Calculated properties

Q: What does binary-encounter-Bethe (BEB) theory on G0W0 levels//ωB97X-D3(BJ) give for gaseous BH3(NHMe2) (name: (dimethylamine)trihydridoboron) (remark: not checked against measurements)?
A: The σ_ion (total, electron impact, 12 eV) is 0.405 Å², the σ_ion (total, electron impact, 15 eV) is 1.56 Å², the σ_ion (total, electron impact, 20 eV) is 4.23 Å², the σ_ion (total, electron impact, 30 eV) is 8.19 Å², the σ_ion (total, electron impact, 50 eV) is 11.3 Å² and the σ_ion (total, electron impact, 70 eV) is 11.9 Å².

Task: estimate the binary-encounter-Bethe (BEB) theory on G0W0 levels//ωB97X-D3(BJ) result for gaseous SiF3(hfac) (name: trifluoro(hexafluoroacetylacetonato)silane) (remark: not checked against measurements).
Answer: σ_ion (total, electron impact, 12 eV) 0.0551 Å², σ_ion (total, electron impact, 15 eV) 0.488 Å², σ_ion (total, electron impact, 20 eV) 2.96 Å², σ_ion (total, electron impact, 30 eV) 9.77 Å², σ_ion (total, electron impact, 50 eV) 17.7 Å² and σ_ion (total, electron impact, 70 eV) 21.0 Å²

Task: estimate the binary-encounter-Bethe (BEB) theory on G0W0 levels//ωB97X-D3(BJ) result for gaseous Ge(CH2SiMe3)Cl3 (name: trichloro(trimethylsilylmethyl)germane) (remark: not checked against measurements).
Answer: σ_ion (total, electron impact, 12 eV) 0.371 Å², σ_ion (total, electron impact, 15 eV) 3.58 Å², σ_ion (total, electron impact, 20 eV) 10.8 Å², σ_ion (total, electron impact, 30 eV) 20.5 Å², σ_ion (total, electron impact, 50 eV) 27.8 Å² and σ_ion (total, electron impact, 70 eV) 28.9 Å²

Q: What does binary-encounter-Bethe (BEB) theory on Hartree-Fock orbitals with an ωB97M-V threshold give for gaseous YCl2(OSiMe3) (name: dichloro(trimethylsiloxo)yttrium) (remark: not checked against measurements)?
A: The σ_ion (total, electron impact, 12 eV) is 0.437 Å², the σ_ion (total, electron impact, 15 eV) is 2.78 Å², the σ_ion (total, electron impact, 20 eV) is 8.38 Å², the σ_ion (total, electron impact, 30 eV) is 15.8 Å², the σ_ion (total, electron impact, 50 eV) is 21.8 Å² and the σ_ion (total, electron impact, 70 eV) is 23.1 Å².